Simulation summary

Task: estimate the r2SCAN+rVV10 result for a neutral vacancy on the Bi sublattice in rhombohedral NaBiS₂ (space group No. 166).
Answer: total magnetic moment change ΔM upon vacancy formation 0.00 μB

Task: estimate the r2SCAN meta-GGA result for a neutral vacancy on the N sublattice in rhombohedral CaZrN₂ (space group No. 166).
Answer: total magnetic moment change ΔM upon vacancy formation 0.00 μB

Q: What does r2SCAN meta-GGA give for a neutral In vacancy in Zr4Pt4In3Te (space group P-43m)?
A: The total magnetic moment change ΔM upon vacancy formation is 0.00 μB.

Task: estimate the r2SCAN+rVV10 result for a neutral vacancy on the Sb sublattice in rhombohedral SbSiTe₃ (space group No. 148).
Answer: total magnetic moment change ΔM upon vacancy formation 0.00 μB

Q: What does r2SCAN meta-GGA give for a neutral vacancy on the Cu sublattice in trigonal Ni₁₄Cu₁₀Ag₃ (space group No. 164)?
A: The total magnetic moment change ΔM upon vacancy formation is 0.62 μB.

Q: What does r2SCAN+U give for a neutral vacancy on the O sublattice in tetragonal NaCaMg₄Cr₄Si₅O₂₀(AsO₄) (space group No. 120)?
A: The total magnetic moment change ΔM upon vacancy formation is 0.00 μB.

Q: What does r2SCAN meta-GGA give for a neutral O vacancy in Bi3Ir3O11 (space group Pn-3)?
A: The total magnetic moment change ΔM upon vacancy formation is 0.52 μB.

Task: estimate the r2SCAN meta-GGA result for a neutral O vacancy in BaGe2O5 (space group Cmce).
Answer: total magnetic moment change ΔM upon vacancy formation 0.00 μB

Q: What does r2SCAN meta-GGA give for a neutral vacancy on the Si sublattice in monoclinic CsBeSiH₅ (space group No. 12)?
A: The total magnetic moment change ΔM upon vacancy formation is 0.00 μB.

Q: What does r2SCAN meta-GGA give for a neutral Be vacancy in MgBeTe2 (space group I-42d)?
A: The total magnetic moment change ΔM upon vacancy formation is 2 μB.

Task: estimate the r2SCAN+rVV10 result for a neutral vacancy on the Te sublattice in monoclinic Sb₃AsTe₆ (space group No. 11).
Answer: total magnetic moment change ΔM upon vacancy formation 0.00 μB

Task: estimate the r2SCAN meta-GGA result for a neutral vacancy on the Al sublattice in trigonal Nd₂₃Al₆Zr₅N₂₄ (space group No. 164) (remark: 4f moments left out).
Answer: total magnetic moment change ΔM upon vacancy formation 0.00 μB

Task: estimate the r2SCAN meta-GGA result for a neutral vacancy on the In sublattice in rhombohedral Sc₂In₂N (space group No. 166).
Answer: total magnetic moment change ΔM upon vacancy formation 0.50 μB

Q: What does r2SCAN meta-GGA give for a neutral vacancy on the Si sublattice in cubic SrSiO₃ (space group No. 221) (remark: unsure)?
A: The total magnetic moment change ΔM upon vacancy formation is 0.00 μB.

Task: estimate the r2SCAN meta-GGA result for a neutral Cu vacancy in CuAu4 (space group R-3m).
Answer: total magnetic moment change ΔM upon vacancy formation 0.00 μB

Q: What does r2SCAN meta-GGA give for a neutral N vacancy in Sc2TaN3 (space group Pnma)?
A: The total magnetic moment change ΔM upon vacancy formation is 0.00 μB.

Q: What does r2SCAN+rVV10 give for a neutral vacancy on the N sublattice in trigonal Sc₂ZrN₂ (space group No. 164)?
A: The total magnetic moment change ΔM upon vacancy formation is 0.84 μB.

Q: What does r2SCAN meta-GGA give for a neutral vacancy on the N sublattice in monoclinic Be₄TiN₄ (space group No. 15)?
A: The total magnetic moment change ΔM upon vacancy formation is 1 μB.

Q: What does r2SCAN meta-GGA give for a neutral N vacancy in NiMn3Mo2N6 (space group P-3m1)?
A: The total magnetic moment change ΔM upon vacancy formation is 0.27 μB.

Q: What does r2SCAN meta-GGA give for a neutral vacancy on the Ag sublattice in trigonal Ag₃TiCl₆ (space group No. 163)?
A: The total magnetic moment change ΔM upon vacancy formation is 1.65 μB.

Task: estimate the r2SCAN meta-GGA result for a neutral Lu vacancy in LuTiO3 (space group Pnma).
Answer: total magnetic moment change ΔM upon vacancy formation -3 μB

Task: estimate the r2SCAN+rVV10 result for a neutral vacancy on the Ag sublattice in orthorhombic TlAgHg₂S₄ (space group No. 31).
Answer: total magnetic moment change ΔM upon vacancy formation 0.00 μB

Q: What does r2SCAN meta-GGA give for a neutral vacancy on the Se sublattice in monoclinic CsPdSe (space group No. 12)?
A: The total magnetic moment change ΔM upon vacancy formation is 0.00 μB.

Task: estimate the r2SCAN+rVV10 result for a neutral vacancy on the N sublattice in orthorhombic CaBiN (space group No. 63).
Answer: total magnetic moment change ΔM upon vacancy formation 0.00 μB

Task: estimate the r2SCAN meta-GGA result for a neutral vacancy on the O sublattice in cubic Ba₃Bi₄O₁₂ (space group No. 229).
Answer: total magnetic moment change ΔM upon vacancy formation 0.00 μB

Task: estimate the r2SCAN+rVV10 result for a neutral Te vacancy in MgInAsTe (space group Pca21).
Answer: total magnetic moment change ΔM upon vacancy formation 0.00 μB

Task: estimate the r2SCAN+rVV10 result for a neutral vacancy on the La sublattice in orthorhombic La₂IrGe₃ (space group No. 69).
Answer: total magnetic moment change ΔM upon vacancy formation 0.00 μB

Q: What does r2SCAN meta-GGA give for a neutral vacancy on the Si sublattice in 3C-SiC (space group No. 216)?
A: The total magnetic moment change ΔM upon vacancy formation is 0.00 μB.

Task: estimate the r2SCAN meta-GGA result for a neutral vacancy on the Se sublattice in cubic KYPd₆Se₈ (space group No. 200).
Answer: total magnetic moment change ΔM upon vacancy formation 0.00 μB

Q: What does r2SCAN meta-GGA give for a neutral Zn vacancy in KZnH3 (space group C2/c)?
A: The total magnetic moment change ΔM upon vacancy formation is 0.00 μB.

Q: What does r2SCAN meta-GGA give for a neutral vacancy on the O sublattice in trigonal InGeO₃ (space group No. 162)?
A: The total magnetic moment change ΔM upon vacancy formation is 0.00 μB.

Task: estimate the r2SCAN meta-GGA result for a neutral Lu vacancy in LuAsO3 (space group Pnma).
Answer: total magnetic moment change ΔM upon vacancy formation 1 μB